First-principles data

Task: estimate the PBEsol result for C5 Nb2 Ta2 (Cm) (+1.2% (001) biaxial strain).
Answer: density of states within about 0.2 eV of the Fermi energy 0.416 states/eV per atom, strain energy 5.296 meV per atom and average in-plane stress (tensile positive) 6.457 GPa